Li3Al2GaS6 (Cm)
functional: vdW-DF3-opt1
remark: doubtful
hole mass (harmonic mean over directions): 0.623 m_e

MgZn3STe3 (Pm)
functional: PBEsol
hole mass (harmonic mean over directions): 0.234 m_e
shear modulus (Hill average): 20.97 GPa
Young's modulus (Hill average): 55.13 GPa
Poisson's ratio (Hill average): 0.315
longitudinal speed of sound in a polycrystal: 3.964 km/s
transverse speed of sound in a polycrystal: 2.061 km/s

rhombohedral ordered K2.5Li0.5Sb0.5As0.5 (No. 160)
functional: WC
remark: doubtful
hole mass (harmonic mean over directions): 1.272 m_e

InAl4As2Sb3 (Cm)
functional: r²SCAN
hole mass (harmonic mean over directions): 0.207 m_e

PdTl2Cl6 (Fm-3m)
functional: MGGAC
hole mass (harmonic mean over directions): 1.480 m_e

hexagonal AuCl2K (No. 194)
functional: MS1
remark: doubtful
hole mass (harmonic mean over directions): 2.536 m_e

monoclinic ordered Mg0.25Zn0.75S0.5Te0.25Se0.25 (No. 6)
functional: PBEsol
hole mass (harmonic mean over directions): 0.307 m_e
shear modulus (Hill average): 23.37 GPa
Young's modulus (Hill average): 62.03 GPa
highest zone-centre vibration of the computed cell: 347.5 cm⁻¹
energy of mixing from MgZn3S2Te2 and MgZn3S2Se2 in the Pm structure: -12.34 meV/atom
Poisson's ratio (Hill average): 0.327

monoclinic CsF6H3Tl2 (No. 12)
functional: r²SCAN
remark: doubtful
hole mass (harmonic mean over directions): 2.746 m_e

monoclinic Li2Na2OS3Zr (No. 8)
functional: r²SCAN
hole mass (harmonic mean over directions): 0.805 m_e

rhombohedral CaMg2O8V2 (No. 160)
functional: r²SCAN
remark: doubtful
hole mass (harmonic mean over directions): 1.867 m_e

trigonal Ca3SeTe2 (No. 164)
functional: rev-vdW-DF2
hole mass (harmonic mean over directions): 0.319 m_e

Al2Si2SO5 (Cm)
functional: BEEF-vdW
hole mass (harmonic mean over directions): 2.137 m_e
energy of mixing from AlSiO3 and AlSiS3 in the P-31m structure: 70.59 meV/atom

trigonal Pt2Se6Sn (No. 162)
functional: rev-vdW-DF2
remark: doubtful: the gap is so narrow that the bands may be inverted
hole mass (harmonic mean over directions): 0.357 m_e

monoclinic ordered Zr0.5Ti1.5Ni2InSb (No. 5)
functional: PBEsol
remark: doubtful
hole mass (harmonic mean over directions): 0.909 m_e

orthorhombic ordered AlP0.5As0.5 (No. 29)
functional: PBEsol
hole mass (harmonic mean over directions): 0.370 m_e
shear modulus (Hill average): 45.76 GPa
Young's modulus (Hill average): 114.9 GPa
Poisson's ratio (Hill average): 0.256
Vickers hardness (empirical estimate): 6.910 GPa

tetragonal AlLiTe2 (No. 122)
functional: PBEsol
hole mass (harmonic mean over directions): 0.413 m_e
highest zone-centre vibration of the computed cell: 336.0 cm⁻¹

orthorhombic AlGaS3 (No. 36)
functional: TASK
hole mass (harmonic mean over directions): 1.378 m_e

monoclinic BiLaO3 (No. 14)
functional: PBEsol
remark: doubtful
hole mass (harmonic mean over directions): 2.235 m_e

Si3GeC4 (Amm2)
functional: GFN1-xTB (tight binding)
hole mass (harmonic mean over directions): 1.060 m_e
shear modulus (Hill average): 104.0 GPa
Young's modulus (Hill average): 262.6 GPa
energy of mixing from SiC and GeC in the P42/mnm structure: -59.97 meV/atom
Poisson's ratio (Hill average): 0.262
Vickers hardness (empirical estimate): 15.71 GPa

rhombohedral F6RaSn (No. 148)
functional: HISS+SOC
remark: doubtful
hole mass (harmonic mean over directions): 4.375 m_e

tetragonal Br5InK4 (No. 87)
functional: vdW-DF2
hole mass (harmonic mean over directions): 0.842 m_e

monoclinic As4O2SSe3 (No. 8)
functional: SOGGA
hole mass (harmonic mean over directions): 0.653 m_e

CsRb4Br5 (Immm)
functional: LDA
hole mass (harmonic mean over directions): 1.404 m_e

trigonal Br6CdSbTl (No. 149)
functional: r²SCAN
hole mass (harmonic mean over directions): 1.739 m_e

monoclinic ordered MoSe0.5S0.25Te1.25 (No. 8)
functional: r2SCAN+rVV10
hole mass (harmonic mean over directions): 1.384 m_e
energy of mixing from Mo4S3Te5 and Mo4Se3Te5 in the Cm structure: 2.014 meV/atom

Mg2SeI2 (R-3m)
functional: rev-vdW-DF2
hole mass (harmonic mean over directions): 0.557 m_e

orthorhombic Ag2InSbSe4 (No. 39)
functional: r²SCAN
remark: doubtful
hole mass (harmonic mean over directions): 1.046 m_e

trigonal ordered AlAs0.25Sb0.75 (No. 156)
functional: r²SCAN
hole mass (harmonic mean over directions): 0.255 m_e

rhombohedral I2Sr (No. 166)
functional: r2SCAN+D4
hole mass (harmonic mean over directions): 0.844 m_e

monoclinic Se2Te (No. 5), two-dimensional structure, 5 layers
functional: HSE06+D3
remark: doubtful
hole mass (harmonic mean over directions): 0.438 m_e

rhombohedral ordered In0.5Ga0.5F3 (No. 148)
functional: r²SCAN
remark: doubtful
hole mass (harmonic mean over directions): 3.190 m_e

monoclinic PtS10Sn4 (No. 12), two-dimensional structure, 2 layers
functional: rev-vdW-DF2
hole mass (harmonic mean over directions): 1.222 m_e